monoclinic AgAuF<sub>8</sub> (space group C2/m, No. 12) / DFT (PBE) / average volume per atom: 16.1 A^3/atom
tetragonal NiTeI (space group P4<sub>2</sub>/mmc, No. 131) / r2SCAN meta-GGA / ΔE<sub>f</sub>: -0.24 eV per atom
cubic LuRh (space group Pm-3m, No. 221) / r2SCAN meta-GGA / mass density: 12.46 g/cm³ / atomisation energy per atom: 5.90 eV per atom / DOS at E<sub>F</sub>: 0.32 per eV per atom
orthorhombic MnNi<sub>6</sub>GeTe (space group Cmcm, No. 63) / r²SCAN+rVV10 / average volume per atom: 13.3 A^3/atom